DFT results

Compound & Theory & Remark & Reaction energy with each species adsorbed separately [eV] \\
\hline
cleavage of CH3CHCH* into CH3CCH* + H* on a D0₂₃ ZrAl3(110) slab terminated by Al & optB88-vdW//rev-vdW-DF2 & not checked against measurements & -0.05 \\